Calculated properties

β-Ga2O3 [C2/m], Cd on Ga's site, charge 0, spin 1/2, on the Ga site with 6 O at a mean 2.00 Å, about C1 symmetry, nucleus: Ga with 6 O at 1.94 to 2.03 Å, 2.02 Å from the atom with the most spin / HSE06 hybrid DFT / nuclear quadrupole coupling constant (NQCC) of gallium-69: 11.0 MHz / η: 0.79 / Voronoi atomic spin population ρ: -0.005 electrons / l = 0 projected spin population in the atom's PAW sphere: -0.003 electrons / site-projected net spin of p character (PAW sphere): -0.004 electrons
wurtzite GaN, pair made of manganese replacing gallium and scandium replacing gallium, charge +2, spin 1, about Cs symmetry, nucleus: Ga with 4 N at 1.92 to 2.04 Å, 3.21 Å from the atom with the most spin, mean of 2 alike / r2SCAN on HSE06 geometries / nuclear quadrupole coupling constant (NQCC) of gallium-69: 27.9 MHz / Voronoi atomic spin population ρ: 0.009 electrons